monoclinic RuRh5B4 (#12); r2SCAN; electronic density of states at the Fermi level N(EF) 0.57 per eV per atom
monoclinic Sc8RhAg2 (#12); r2SCAN; partial DOS of Sc 3d states at EF per eV and Sc atom 0.51; partial DOS of Rh 4d states at EF per eV and Rh atom 0.15; partial DOS of Ag 4d states at EF per eV and Ag atom 0.039
rhombohedral Li4CuAt5 (#160); r2SCAN+rVV10; distance to the convex hull 31 meV/atom; density 5.60 g/cm^3; SOC-corrected formation energy -0.771 eV atom⁻¹
triclinic C13H15NO (#2); r2SCAN+rVV10 shifted to the HSE06 gap; photon energy at which the direct absorption coefficient reaches 1 μm⁻¹ 4.60 eV; computed optical absorption onset relative to Eg 0.08 eV; photon energy at which the direct absorption coefficient reaches 10 μm⁻¹ 4.65 eV; α at 589 nm (direct transitions only) 0.00 per μm; ideal solar cell efficiency for a 0.5 μm thick absorber with direct absorption only 0.0 %
RbGaO2 (Pbca); HSE06; computed energy gap 4.88 eV
cubic CrMnRhGa (#216); r2SCAN; local magnetic moment on Cr -2.99 μ_B; local magnetic moment on Mn 3.77 μ_B; local magnetic moment on Rh 0.36 μ_B; local magnetic moment on Ga 0.03 μ_B
rhombohedral La3Pd7Au2 (#166); r2SCAN; real part of the dielectric constant at a wavelength of 633 nm 0.08; optical dielectric constant (imaginary part, 633 nm) 21
tetragonal Sr2Pd4Ge3As (#115); r2SCAN; imaginary part of the interband dielectric function at 0.5 eV 58; imaginary part of the interband dielectric function at 0.75 eV 49; imaginary part of the interband dielectric function at 1 eV 38; imaginary part of the interband dielectric function at 1.25 eV 26; imaginary part of the interband dielectric function at 1.5 eV 20; imaginary part of the interband dielectric function at 2 eV 10